Cu4Si5S8 (space group #119), element: Si | r2SCAN-L | average ²⁹Si chemical shielding σ_iso 325 ppm | range of ²⁹Si NMR shieldings across sites 74 ppm